Simulation summary

At the HSE06 level, H interstitial in amorphous In-Sn-O (In:Sn = 1:1) (mean of the values at the individual sites) (remark: a learned potential made the glass; not checked against measurements; some of its traps are shallow in r2SCAN, and may ionise in a larger cell) shows an energy as a hydroxyl beside two trapped electrons less that as a hydride (charge -1) of -1.15 eV.

According to HISS, interstitial H in amorphous In-W-Zn oxide (In:W:Zn = 3:1:2) (mean over sites) (remark: a learned potential made the glass; not checked against measurements) has an energy as a hydroxyl beside two trapped electrons less that as a hydride (charge -1) of -0.53 eV.